DFT results

At the r²SCAN level, polar Pca2₁ ZrO2 containing Zn on 3.12% of cation sites together with compensating O-site vacancies on 1.56% of O sites (film orientation (001), biaxial strain -2%, one Zr31ZnO63 SQS, switching path: uniform, polar ↔ spacer layer swap) (remark: not checked against measurements) shows a ferroelectric switching barrier of 47.5 meV per formula unit, a ΔE between final and initial polarization states, E_final − E_initial, with dopants kept on their original sites of 24.7 meV per formula unit and a spontaneous polarization Ps (half the switched charge along c) of 54.9 μC/cm².
According to r2SCAN+rVV10, polar Pca2₁ Hf0.5Zr0.5O2 containing Ba on 6.25% of cation sites together with compensating O-site vacancies on 3.12% of O sites ((001)-oriented film at +2% epitaxial strain, biaxial, one Hf15Zr15Ba2O62 special quasirandom structure, uniform switching through the Pbcm phase, oxygen ions passing through the cation planes) (remark: not checked against measurements) has a ferroelectric switching barrier of 132.9 meV per formula unit, a ΔE between final and initial polarization states, E_final − E_initial, with dopants kept on their original sites of 0.7 meV per formula unit and a spontaneous polarization Ps (half the switched charge along c) of 64.2 μC/cm².
At the r2SCAN+rVV10 level, (Ca, Si)-codoped w-GaN with Ca on 8.33% and Si on 8.33% of cation sites (biaxially strained (+2%) (0001) film, single Ga40Ca4Si4N48 SQS, coherent polarization reversal through the layered hexagonal phase) (remark: not checked against measurements) shows a ferroelectric switching barrier of 447.2 meV per formula unit, a ΔE between final and initial polarization states, E_final − E_initial, with dopants kept on their original sites of 1.3 meV per formula unit and a spontaneous polarization Ps (half the switched charge along c) of 125.0 μC/cm².
According to GGA-PBEsol, polar orthorhombic (Pca21) Hf0.5Zr0.5O2 with Er on 6.25% of the cation sites and compensating vacancies on 1.56% of the O sites ((111) film at 0% biaxial strain, one quasi-random Hf15Zr15Er2O63 cell, lowest unconstrained path found for polarization reversal in 32 formula units) (remark: not checked against measurements) has a ferroelectric switching barrier of 40.1 meV per formula unit.
At the GGA-PBEsol level, Sr,W-codoped polar orthorhombic HfO2 (Pca2₁) with 3.12% Sr and 3.12% W on the cation sites (zero external stress, single Hf30SrWO64 SQS cell, concerted ferroelectric switching by O migration across the cation layers via Pbcm) (remark: not checked against measurements) shows a ferroelectric switching barrier of 158.7 meV per formula unit, a ΔE between final and initial polarization states, E_final − E_initial, with dopants kept on their original sites of 1.0 meV per formula unit and a spontaneous polarization Ps (half the switched charge along c) of 68.2 μC/cm².
At the r2SCAN+rVV10 level, polar Pca2₁ ZrO2 containing In on 6.25% of cation sites together with compensating O-site vacancies on 1.56% of O sites ((111) film under 0% biaxial strain, one quasirandom Zr30In2O63 supercell, lowest of the unconstrained polarization-reversal paths found, 32 f.u. reversed) (remark: not checked against measurements) shows a ferroelectric switching barrier of 28.5 meV per formula unit.
According to HSE06 on r2SCAN+rVV10 geometries, (Mg, Zr)-codoped w-AlN with Mg on 8.33% and Zr on 8.33% of cation sites ((0001) film under -1% biaxial strain, one quasirandom Al40Mg4Zr4N48 supercell, lowest of the unconstrained polarization-reversal paths found, 48 f.u. reversed) (remark: not checked against measurements) has a ferroelectric switching barrier of 80.0 meV per formula unit.
At the GGA-PBEsol level, polar Pca2₁ HfO2 containing Mg on 6.25% of cation sites together with compensating O-site vacancies on 3.12% of O sites (film orientation (111), biaxial strain 0%, one Hf30Mg2O62 SQS, switching path: uniform, polar ↔ spacer layer swap) (remark: not checked against measurements; another path to the same state is lower) shows a ferroelectric switching barrier of 88.7 meV per formula unit.
According to r2SCAN+rVV10, o-ZrO2 (Pca2₁, polar) (0% biaxially strained (101) film, homogeneous polarization reversal along the T-phase path) (remark: not checked against measurements) has a ferroelectric switching barrier of 43.5 meV per formula unit, a spontaneous polarization Ps (half the switched charge along c) of 53.8 μC/cm² and a spontaneous polarization Ps perpendicular to the film plane of 38.7 μC/cm².
According to HSE06 on r2SCAN+rVV10 geometries, wurtzite Al0.67Sc0.33N co-doped with 2.08% C and 2.08% O on the anion sublattice (σ = 0, Al32Sc16CN46O SQS (one configuration), lowest path found for P reversal of 48 f.u., no constraint on the path) (remark: not checked against measurements) has a ferroelectric switching barrier of 62.5 meV per formula unit.
According to r²SCAN, Sc,V-codoped polar orthorhombic ZrO2 (Pca2₁) with 6.25% Sc and 6.25% V on the cation sites (zero external stress, single Zr28Sc2V2O64 SQS cell, concerted ferroelectric switching by O migration across the cation layers via Pbcm) (remark: not checked against measurements) has a ferroelectric switching barrier of 125.8 meV per formula unit, a ΔE between final and initial polarization states, E_final − E_initial, with dopants kept on their original sites of 3.3 meV per formula unit and a spontaneous polarization Ps (half the switched charge along c) of 82.0 μC/cm².
According to GGA-PBEsol, polar Pca2₁ HfO2 containing Be on 3.12% of cation sites together with compensating O-site vacancies on 1.56% of O sites ((001)-oriented film at -2% epitaxial strain, biaxial, one Hf31BeO63 special quasirandom structure, uniform switching through the Pbcm phase, oxygen ions passing through the cation planes) (remark: not checked against measurements) has a ferroelectric switching barrier of 144.5 meV per formula unit, a ΔE between final and initial polarization states, E_final − E_initial, with dopants kept on their original sites of 10.4 meV per formula unit and a spontaneous polarization Ps (half the switched charge along c) of 69.8 μC/cm².
According to LDA, polar orthorhombic (Pca21) ZrO2 with Ga on 6.25% of the cation sites and compensating vacancies on 1.56% of the O sites ((001) film at +3% biaxial strain, one quasi-random Zr30Ga2O63 cell, uniform polarization reversal with oxygen crossing the cation planes, through Pbcm) (remark: not checked against measurements; the polar phase is strongly distorted) has a ferroelectric switching barrier of 139.9 meV per formula unit, a ΔE between final and initial polarization states, E_final − E_initial, with dopants kept on their original sites of 7.3 meV per formula unit and a spontaneous polarization Ps (half the switched charge along c) of 73.4 μC/cm².
At the LDA level, (Sr, Ti)-codoped w-AlN with Sr on 4.17% and Ti on 4.17% of cation sites (stress-free, single Al44Sr2Ti2N48 special quasirandom structure, collective polarization reversal through the hexagonal-BN-like intermediate) (remark: not checked against measurements) shows a ferroelectric switching barrier of 200.1 meV per formula unit, a ΔE between final and initial polarization states, E_final − E_initial, with dopants kept on their original sites of 8.3 meV per formula unit and a spontaneous polarization Ps (half the switched charge along c) of 131.5 μC/cm².
According to LDA, wurtzite GaN with Be on 25% of the cation sites and Ge on 25% of the cation sites (stress-free, one quasi-random Ga24Be12Ge12N48 cell, lowest unconstrained path found for polarization reversal in 48 formula units) (remark: not checked against measurements) has a ferroelectric switching barrier of 104.3 meV per formula unit.
At the HSE06 on r2SCAN+rVV10 geometries level, wurtzite GaN with As on 4.17% of the anion sites (stress-free, Ga48N46As2 cell, uniform polarization reversal through the layered hexagonal structure) (remark: not checked against measurements) shows a ferroelectric switching barrier of 514.6 meV per formula unit.